Calculated properties

Q: What does RPBE//rev-vdW-DF2 give for CH$_3$CH$_2$I* dissociation into CH$_3$CHI* + H* on the Rh(111) surface at an acac coverage of 1.9 nm⁻² (1.57 nm² cell, acac: acetylacetonate) (remark: not checked against measurements)?
A: The reaction energy at infinite separation of the adsorbed species is 0.31 eV.

Task: estimate the RPBE//rev-vdW-DF2 result for the surface reaction AlHI* → AlH* + I* on aluminum-terminated D023-ZrAl$_3$(110) (remark: this method puts whole depositions too far uphill).
Answer: reaction energy at infinite separation of the adsorbed species -0.10 eV

Task: estimate the optB88-vdW//rev-vdW-DF2 result for the dissociation of adsorbed SiBrI$_2$ to adsorbed SiBrI and I on Sc/Si-terminated ScSi(010) (unit cell with c < a < b) (remark: not checked against measurements).
Answer: reaction energy at infinite separation of the adsorbed species -1.04 eV

Task: estimate the HSE06-D3(BJ)//r2SCAN+rVV10 result for the reaction NH2* + MeOH → OMe* + NH3 (surface group's replacement) on amorphous Si2N2O with 1.7 NH2, 3.4 OH and 3.4 NH per nm² (A$_{cell}$ = 1.18 nm²) (remark: not checked against measurements; one patch of a glass that a learned potential made).
Answer: energy of reaction ΔE$_r$ at the most favourable site studied (reactants and products both separated) -0.57 eV

Task: estimate the optB88-vdW//rev-vdW-DF2 result for the reaction CH3CH2CH2CH2* → CH3CH2CHCH2* + H* on Ir(100) (remark: not checked against measurements).
Answer: reaction energy at infinite separation of the adsorbed species -0.52 eV

Q: What does r2SCAN+rVV10//rev-vdW-DF2 give for the reaction AlH(dmap)* → Al(dmap)* + H* on Al-terminated NiAl(100) (dmap: 1-dimethylamino-2-propoxide) (remark: this method puts whole depositions too far uphill)?
A: The reaction energy at infinite separation of the adsorbed species is 0.01 eV.

Task: estimate the RPBE//rev-vdW-DF2 result for bond scission in CH$_3$OH* to give CH$_3$* and OH* on Mo(110) with a pre-existing CO adlayer of density 12.5 nm⁻² (slab cell with a surface area of 1.12 nm²) (remark: not checked against measurements).
Answer: reaction energy at infinite separation of the adsorbed species 0.15 eV

Q: What does RPBE//rev-vdW-DF2 give for the reaction HI* + O* → OH* + I* on Al/Cu-terminated θ-CuAl2(101) (remark: not checked against measurements)?
A: The reaction energy at infinite separation of the adsorbed species is -1.26 eV.

Q: What does r2SCAN+rVV10//rev-vdW-DF2 give for CHCHCHCHCCH(a) → CHCHCHCH(a) + CHC(a), HfN(100), Hf/N termination (remark: not checked against measurements)?
A: The reaction energy at infinite separation of the adsorbed species is 0.41 eV.

Q: What does HSE06-D3(BJ)//r2SCAN+rVV10 with a CCSD(T) cluster correction give for the etch step H(g) → H (on the site's own Si), with the surface's Si-Si parted (the first reaction of H• near the Si-Si back bond of (*Si)(*SiF)SiF2; once the site has reacted with 1 F2) on (110)-oriented silicon in which every top surface atom carries one F atom (A$_{cell}$ = 1.25 nm²) (remark: not checked against measurements)?
A: The product energy relative to the separated reactants is -1.26 eV.

Q: What does r2SCAN+rVV10//rev-vdW-DF2 give for the HCO* → CH* + O* step on the (001) face of Al/Cu-terminated η2-CuAl, indexed with b < c < a (remark: not checked against measurements)?
A: The reaction energy at infinite separation of the adsorbed species is -1.02 eV.